Simulation summary

1. VNbTe<sub>4</sub>, two-dimensional structure: DFT-PBEsol ⟨d<sub>NN</sub>⟩ 2.721 Å, thickness between the outermost atoms 3.674 Å, unit-cell edge length a 3.590 Å, cell parameter along the b axis 6.179 Å, mean distance between the vanadium site and the 6 closest atoms 2.711 Å
2. Ag<sub>4</sub>TeO<sub>5</sub> in #2, +2% (010) biaxial strain, out-of-plane dimension fixed: DFT-PBEsol ⟨d<sub>NN</sub>⟩ 2.063 Å, shortest center-to-vertex distance in the Ag coordination polyhedron 2.085 Å, first-shell Ag bond distance (max.) 2.558 Å
3. CoNiBr<sub>4</sub>, two-dimensional structure, isotropic in-plane strain of +2.25%: DFT-PBE ⟨d<sub>NN</sub>⟩ 2.586 Å, thickness between the outermost atoms 2.768 Å, shortest center-to-vertex distance in the Co coordination polyhedron 2.607 Å, first-shell Co bond distance (max.) 2.621 Å
4. SrZrO<sub>3</sub> in #221, cell parameters taken from SrRuO<sub>3</sub>: DFT-PBE ⟨d<sub>NN</sub>⟩ 2.148 Å, mean distance between the zirconium site and the 6 closest atoms 1.983 Å
5. FeB-type HfSi, +3% shear, axes [001] and [010]: DFT-PBEsol ⟨d<sub>NN</sub>⟩ 2.548 Å, shortest center-to-vertex distance in the Si coordination polyhedron 2.421 Å, first-shell Si bond distance (max.) 2.872 Å
6. WMo3Se2Te6 in P3m1, +4.5% biaxial strain in the (0001) plane, other dimensions held: rev-vdW-DF2 ⟨d<sub>NN</sub>⟩ 2.709 Å, shortest center-to-vertex distance in the Mo coordination polyhedron 2.613 Å, first-shell Mo bond distance (max.) 2.764 Å
7. ordered GaAs<sub>0.75</sub>Sb<sub>0.25</sub> in #160, -2.4% (0001) biaxial strain, out-of-plane dimension fixed: DFT-r2SCAN ⟨d<sub>NN</sub>⟩ 2.447 Å, shortest center-to-vertex distance in the As coordination polyhedron 2.423 Å, first-shell As bond distance (max.) 2.444 Å
8. GeSiO4 in C2, +1.5% uniaxial strain along [100], other dimensions held: DFT-PBE ⟨d<sub>NN</sub>⟩ 1.678 Å, shortest center-to-vertex distance in the Si coordination polyhedron 1.646 Å, first-shell Si bond distance (max.) 1.649 Å
9. HfNbN<sub>2</sub> in #187, cell parameters taken from HfMoN<sub>2</sub>: DFT-PBE ⟨d<sub>NN</sub>⟩ 2.213 Å, mean distance between the niobium site and the 6 closest atoms 2.200 Å
10. NaInO<sub>2</sub> in #166, cell parameters taken from AgInO<sub>2</sub>: DFT-PBEsol ⟨d<sub>NN</sub>⟩ 2.089 Å, mean distance between the sodium site and the 2 closest atoms 2.060 Å
11. Ti<sub>3</sub>AlO<sub>6</sub> in #146, cell parameters taken from Ti<sub>3</sub>GaO<sub>6</sub>: DFT-PBEsol ⟨d<sub>NN</sub>⟩ 1.959 Å, mean distance between the aluminum site and the 6 closest atoms 1.942 Å
12. MoVS<sub>3</sub>Te, two-dimensional structure, isotropic in-plane strain of +2.4%: DFT-PBEsol ⟨d<sub>NN</sub>⟩ 2.422 Å, thickness between the outermost atoms 3.337 Å, shortest center-to-vertex distance in the Te coordination polyhedron 2.704 Å, first-shell Te bond distance (max.) 2.713 Å
13. Nb3TiO8 in C2/m, -4.5% biaxial strain in the (001) plane, other dimensions held: DFT-PBE ⟨d<sub>NN</sub>⟩ 1.966 Å, shortest center-to-vertex distance in the Ti coordination polyhedron 1.948 Å, first-shell Ti bond distance (max.) 1.973 Å
14. SnGeCO in #160, cell parameters taken from PbGeCO: DFT-PBEsol ⟨d<sub>NN</sub>⟩ 2.105 Å, mean distance between the tin site and the 4 closest atoms 2.245 Å
15. In<sub>3</sub>NPAs in #44, +2.25% shear, axes [010] and [001]: DFT-PBEsol ⟨d<sub>NN</sub>⟩ 2.396 Å, shortest center-to-vertex distance in the As coordination polyhedron 2.571 Å, first-shell As bond distance (max.) 2.586 Å
16. HfTa<sub>3</sub>O<sub>8</sub> in #47, cell parameters taken from HfV<sub>3</sub>O<sub>8</sub>: DFT-PBEsol ⟨d<sub>NN</sub>⟩ 1.928 Å, mean distance between the tantalum site and the 6 closest atoms 1.961 Å
17. Mg5Cd2O7 in R-3m, on the lattice of Mg5Zn2O7: DFT-PBEsol ⟨d<sub>NN</sub>⟩ 2.082 Å, mean distance between the cadmium site and the 6 closest atoms 2.264 Å
18. Mg<sub>2</sub>PtAg in #123, +1.8% shear, axes [100] and [001]: DFT-PBEsol ⟨d<sub>NN</sub>⟩ 2.740 Å, shortest center-to-vertex distance in the Mg coordination polyhedron 2.700 Å, first-shell Mg bond distance (max.) 3.275 Å
19. AlSb, cell parameters taken from GaSb: DFT-r2SCAN ⟨d<sub>NN</sub>⟩ 2.656 Å, mean distance between the aluminum site and the 4 closest atoms 2.656 Å
20. BaSrZr2O6 in P4/mmm, +3.6% biaxial strain in the (001) plane, other dimensions held: DFT-r2SCAN ⟨d<sub>NN</sub>⟩ 2.298 Å, shortest center-to-vertex distance in the Sr coordination polyhedron 2.974 Å, first-shell Sr bond distance (max.) 3.061 Å
21. Ti<sub>6</sub>GaAs in #187, +2% (0001) biaxial strain, out-of-plane dimension fixed: DFT-PBEsol ⟨d<sub>NN</sub>⟩ 2.798 Å, shortest center-to-vertex distance in the Ga coordination polyhedron 2.804 Å, first-shell Ga bond distance (max.) 2.860 Å
22. Ru<sub>4</sub>RhCoAl<sub>6</sub> in #99, +2.25% (001) biaxial strain, out-of-plane dimension fixed: DFT-PBEsol ⟨d<sub>NN</sub>⟩ 2.592 Å, shortest center-to-vertex distance in the Rh coordination polyhedron 2.610 Å, first-shell Rh bond distance (max.) 2.619 Å
23. TiGeC2 in P63mc, on the lattice of TiSiC2: DFT-PBEsol ⟨d<sub>NN</sub>⟩ 1.946 Å, mean distance between the germanium site and the 4 closest atoms 1.945 Å
24. WSTe in #187: PBE+D3(BJ) ⟨d<sub>NN</sub>⟩ 2.569 Å, unit-cell edge length a 3.308 Å, c-axis lattice parameter 12.94 Å, mean distance between the tungsten site and the 6 closest atoms 2.569 Å